Simulation summary

NiAg6Br12 (space group R-3)
functional: r²SCAN+U+rVV10
C11: 60.1 GPa
C12: 35.8 GPa
C13: 26.6 GPa
C33: 42.2 GPa
C44: 8.5 GPa
C14: -1.3 GPa